{"compound": "ZnInGaO4", "space_group": "R3m", "system": "Sr on Zn's site, ordered model, neutral", "method": "DFT-r2SCAN", "nearest-neighbor Sr–O distance [Å]": 2.26, "bond-stretching force constant k between Sr and its nearest O neighbor [eV/Å²]": 8.2, "d(Sr–O) for the 2nd–4th nearest O atoms [Å]": 2.32, "bond-stretching force constant between strontium and each of its 2nd to 4th closest oxygen atoms [eV/Å²]": 6.3, "Sr–O distance (5th nearest O atom) [Å]": 2.53, "spring constant along the line from strontium to the 5th closest oxygen atom [eV/Å²]": 1.9}